Simulation summary

At the r²SCAN+rVV10 level, PbCl₃ (Pmmn) shows an interband ε2 (3 eV) of 0.10 and an interband ε2 (5 eV) of 3.8. According to r²SCAN, Pd4Ga3Si (R3) has an electrons per atom (filled shells, Pd 4d) of 9.3, a band centre from the Fermi level (filled shells, Pd 4d) of -4.13 eV, an electrons per atom (filled shells, Ga 4s) of 1.1, a band centre from the Fermi level (filled shells, Ga 4s) of -7.29 eV, an electrons per atom (filled shells, Ga 4p) of 2.1 and a band centre from the Fermi level (filled shells, Ga 4p) of -4.55 eV. According to r²SCAN+rVV10, ordered Mg₀.₅Zn₀.₅Se (Pmc2₁) has a bulk over shear modulus of 2.77, a longitudinal sound speed of 4.51 km/s, a transverse sound speed of 2.23 km/s, a mean sound speed of 2.50 km/s, a Debye temperature of 257 K and a minimum lattice thermal conductivity of 0.60 W/(m K). At the r²SCAN level, ZnAg₂La (Cmcm) shows a states at the Fermi level per eV per atom of its element (La 5d) of 1.38, a states at the Fermi level per eV per atom of its element (La 4f) of 0.15, a states at the Fermi level per eV per atom of its element (Ag 4d) of 0.049 and a states at the Fermi level per eV per atom of its element (Zn 3d) of 0.011. According to r²SCAN+rVV10, Cs2CeP2S7 (C2) has an electrons per atom (filled shells, S 3p) of 4.7 and a band centre from the valence band top (filled shells, S 3p) of -3.12 eV. At the r²SCAN+rVV10 level, CuC5O2N2H3Br (Pmc21) shows a field gradient Vzz (Cu) of -3.19 ×10²¹ V/m², a field gradient's asymmetry (Cu) of 0.52, a quadrupole coupling size (Cu) of 17.0 MHz, a highest NQR line (Cu) of 8.87 MHz, a field gradient Vzz (O) of -10.6 ×10²¹ V/m² and a field gradient's asymmetry (O) of 0.80. According to r²SCAN+U, PdCoO₃ (R3̄) has a distance to the next valence band of its spin of 0.00 eV. At the r²SCAN level, ZnRhZrHf (P4mm) shows a plasma frequency of 4.06 eV, a rms Fermi velocity of 4.46 ×10⁵ m/s, a resistivity times mean free path of 14.0 ×10⁻¹⁶ Ω m², a lowest plasma frequency of 3.58 eV, a highest plasma frequency of 4.28 eV and a resistivity times mean free path along best axis of 13.2 ×10⁻¹⁶ Ω m².